GaAl₂BN₄ (space group P1) was studied in PET-MAD-S 1.6 (machine-learned potential) (remark: doubtful: the cells may differ in a second way, such as a distortion that only some of them made, so their differences needn't come from the stated change), where its modulus of rigidity (Hill average) equals 116.7 GPa, its E_Hill equals 292.7 GPa, its frequency of the highest optical mode at Γ in the computed cell equals 1298 1/cm, its ΔE relative to the Pm configuration equals -27.07 meV per atom, its Poisson's ratio (Hill) equals 0.254 and its polycrystalline longitudinal sound velocity equals 9.416 km/s. Within PET-OMAD-S (machine-learned potential), NbTaSi2 (space group Amm2) is found to have a modulus of rigidity (Hill average) of 55.74 GPa, an E_Hill of 151.0 GPa, a Poisson's ratio (Hill) of 0.354, a polycrystalline longitudinal sound velocity of 5.318 km/s, an isotropic aggregate VS of 2.525 km/s and a Debye characteristic temperature from elastic data of 337.9 K. Experiment gives CdS (P63mc) a Young's modulus of 42 GPa. Experiment gives CdS (hexagonal, P63mc) a shear modulus of 15 GPa (293 K, polycrystal average from single-crystal data). zinc-blende CdS (space group F-43m) was studied in DFT-LDA, where its modulus of rigidity (Hill average) equals 18.25 GPa, its E_Hill equals 50.02 GPa, its elastic stiffness c11 equals 77.85 GPa, its elastic stiffness c12 equals 57.53 GPa and its elastic stiffness c44 equals 27.00 GPa. zinc-blende SiGe (space group F-43m) was studied in GGA-PBE, where its modulus of rigidity (Hill average) equals 55.36 GPa, its E_Hill equals 133.2 GPa and its total-energy difference E − E_Cm equals 12.52 meV per atom. In experiments on InSb (F-43m), the shear modulus is 23 GPa (isotropic average), the Young's modulus is 61.9 GPa (zincblende, isotropic polycrystal average), the C11 is 66 GPa (zincblende), the C12 is 36.45 GPa (300 K, ultrasound), the C44 is 30.2 GPa (cubic ZnS structure) and the Poisson's ratio is 0.27 (sphalerite). InSb (indium antimonide) was studied in GGA-PBEsol, where its modulus of rigidity (Hill average) equals 20.11 GPa, its E_Hill equals 52.14 GPa, its elastic stiffness c11 equals 60.54 GPa, its elastic stiffness c12 equals 33.73 GPa, its elastic stiffness c44 equals 26.40 GPa and its Poisson's ratio (Hill) equals 0.296. CoPtNi₂Si₄ (cobalt platinum nickel silicide) (space group Pm) was studied in SevenNet-0 (machine-learned potential), where its modulus of rigidity (Hill average) equals 46.97 GPa, its E_Hill equals 128.8 GPa, its Poisson's ratio (Hill) equals 0.371, its polycrystalline longitudinal sound velocity equals 5.412 km/s, its isotropic aggregate VS equals 2.451 km/s and its Debye characteristic temperature from elastic data equals 351.3 K. Within PET-OMAD-S (machine-learned potential), Ti₂TaNbN₄ (titanium tantalum niobium nitride) (space group R3m) is found to have a modulus of rigidity (Hill average) of 143.4 GPa, an E_Hill of 368.3 GPa, an elastic stiffness c11 of 458.9 GPa, an elastic stiffness c12 of 156.2 GPa, an elastic stiffness c13 of 228.8 GPa and an elastic stiffness c33 of 409.8 GPa. Cd₃ZnS₃Se (space group Imm2) was studied in Stillinger-Weber (force field), where its modulus of rigidity (Hill average) equals 38.01 GPa, its E_Hill equals 95.30 GPa, its frequency of the highest optical mode at Γ in the computed cell equals 414.1 1/cm and its ΔE relative to the R3m configuration equals 1.136 meV per atom. the Fe-Co-Ni compound Fe₁₄CoNi (space group Cmmm) was studied in EAM (force field), where its modulus of rigidity (Hill average) equals 75.52 GPa, its E_Hill equals 197.4 GPa, its Poisson's ratio (Hill) equals 0.307, its polycrystalline longitudinal sound velocity equals 5.824 km/s, its isotropic aggregate VS equals 3.073 km/s and its Debye characteristic temperature from elastic data equals 450.9 K. La2YTaO7 (space group Cmmm) was studied in MACE-MPA-0 (machine-learned potential), where its modulus of rigidity (Hill average) equals 71.73 GPa and its E_Hill equals 183.8 GPa. Within EAM (force field), CoAu2Ag (space group C2/m) is found to have a modulus of rigidity (Hill average) of 41.06 GPa, an E_Hill of 113.8 GPa, a Poisson's ratio (Hill) of 0.386, a polycrystalline longitudinal sound velocity of 3.830 km/s, an isotropic aggregate VS of 1.652 km/s and a Debye characteristic temperature from elastic data of 223.0 K. Within PET-OMAD-S+D3(BJ) (machine-learned potential), CuAu-I ordered InGaAs₂ is found to have a modulus of rigidity (Hill average) of 28.62 GPa, an E_Hill of 74.57 GPa, an elastic stiffness c11 of 108.4 GPa, an elastic stiffness c12 of 28.72 GPa, an elastic stiffness c13 of 50.74 GPa and an elastic stiffness c33 of 89.94 GPa.